compound; symmetry; system; functional; remark; result
Al4W2Mo3; P-3m1; -; rSCAN; -; calculated band-gap energy 0.00 eV
ordered In0.5Ga0.5N; R-3m; -; DFT-LDA; -; average volume per atom 10.7 Å^3/atom
Ni4CoAl5; P4/mmm; -; DFT (PBEsol); -; average volume per atom 11.6 Å^3/atom
WRu2Pt; Amm2; -2% biaxial strain parallel to (001); HSE06 hybrid DFT; -; calculated band-gap energy 0.00 eV
Ti2MnPt2CoAl2; C222; C222 configuration; r2SCAN meta-GGA; -; "density of states N(E) averaged over approximately E_F ± 0.4 eV 0.261 states/eV per atom; DOS spin polarization near E_F 36.91 %; largest single-site spin moment (m_max) 1.671 Bohr magnetons"
Sr3AsClBr2; P4/mmm; -0.5% biaxial strain in the (001) plane; HSE06 hybrid DFT; -; calculated band-gap energy 2.29 eV
BeAg2PbTe4; Ama2; -; r2SCAN meta-GGA; -; "crystallographic density D_x 6.221 g/cm3; average nearest-neighbor distance 2.625 angstrom; cell length a 8.813 angstrom; unit-cell edge length b 8.987 angstrom; unit-cell edge length c 12.70 angstrom; average Pb-site bond length (4 nearest neighbors) 2.942 angstrom"
Sn4Si9C; Cm; uniaxially strained by +0.8% along [001]; DFT (PBEsol); -; average volume per atom 21.4 Å^3/atom
Co4PtPd2Ni3; P4mm; -; EAM (force field); -; average volume per atom 12.2 Å^3/atom
Nb4CrMoB4; P4/m; -; r2SCAN+rVV10; -; formation energy from the elements -0.70 eV atom⁻¹
LiMnSb; P4/nmm; -; DFT (PBEsol); not the ground state; net magnetic moment μ 1.27 Bohr magnetons per atom
MgLaNi2As2; P-3m1; -; r2SCAN meta-GGA; -; average volume per atom 17.3 Å^3/atom
Ga7N3As3Sb; Imm2; -; DFT (PBEsol); -; average volume per atom 17.9 Å^3/atom
SnSe; -; sheet, +6% biaxial strain in its plane; r2SCAN meta-GGA; doubtful: it relaxed to a cell whose proportions differ from the given one's by over 8%; average in-plane stress σ_2D (+ tensile, − compressive) 1.779 N/m
Ca8Bi3AsO2; Amm2; -; SG4; -; calculated direct gap E_g,dir 1.142 eV
Nb2MoNi; P4/mmm; -; TPSS; doubtful; ⟨v_F⟩ 3.140 10⁵ m/s
CdHg3MgSe5; Imm2; at 3 GPa; PET-OMAD-S (machine-learned potential); -; average volume per atom 26.6 Å^3/atom
AuCuBr6; R-3; -; r2SCAN meta-GGA; doubtful: the gap is so narrow that the bands may be crossed or inverted; calculated direct gap E_g,dir 0.080 eV
MgCdZn2S4; R3m; +1.5% biaxial strain parallel to (0001), zero out-of-plane strain; DFT (PBEsol); -; electron band mass 0.17 m_0
SnGeSeTe; R3m; -1% biaxial strain parallel to (10-10); HSE06 hybrid DFT; -; "unit-cell edge length c 21.55 angstrom; crystallographic density D_x 6.045 g/cm3; average nearest-neighbor distance 2.821 angstrom; distance from tellurium to the closest atom in its first coordination shell 2.825 angstrom; longest Te bond length in the first coordination shell 2.854 angstrom; strain component in the direction normal to (10-10) 0.692 %"
BaSr3SeTe3; Amm2; +1% biaxial strain in the (010) plane; mTASK; -; harmonic mean of the directional hole effective masses 0.537 m_0
MgAg2GeSe4; C2; -; r2SCAN meta-GGA; -; average volume per atom 25.8 Å^3/atom
Lu3Ga2Al2N7; R3m; -; HSE06 hybrid DFT; -; "crystallographic density D_x 8.984 g/cm3; average nearest-neighbor distance 2.184 angstrom; cell length a 3.135 angstrom; unit-cell edge length c 53.16 angstrom; average Lu-site bond length (6 nearest neighbors) 2.295 angstrom"
Cs2FeF6; P-3m1; AFM, alternating (10-11) planes; HSE06 hybrid DFT; -; calculated band-gap energy 2.10 eV
IrCo2; P-3m1; +2.4% biaxial strain parallel to (0001); DFT (PBEsol); -; "cell length a 2.660 angstrom; unit-cell edge length c 6.057 angstrom; crystallographic density D_x 13.87 g/cm3; average nearest-neighbor distance 2.486 angstrom; distance from iridium to the closest atom in its first coordination shell 2.588 angstrom; longest Ir bond length in the first coordination shell 2.660 angstrom"
magnesium acetylide; P42/mnm; +0.8% biaxial strain parallel to (001); r2SCAN meta-GGA; -; average volume per atom 12.8 Å^3/atom
WHfS4; P-6m2; -; rev-vdW-DF2; -; formation energy from the elements -1.16 eV atom⁻¹
zinc blende beryllium telluride; -; uniaxially strained by +2.4% along [110]; GLLB-SC; -; harmonic mean of the directional hole effective masses 0.302 m_0
In4Al2P5As; P3m1; -; r2SCAN meta-GGA; -; average volume per atom 24.3 Å^3/atom
CdMg2ZnTe4; Pmm2; -; PET-OMat-S (machine-learned potential); without LO-TO splitting; highest Γ-point phonon frequency 253 cm-1
Y3RuSn3Ge2; P-62m; -; DFT (PBEsol); -; average volume per atom 21.8 Å^3/atom
Sc6CuTeSe; P-6; -; DFT-LDA; -; calculated band-gap energy 0.00 eV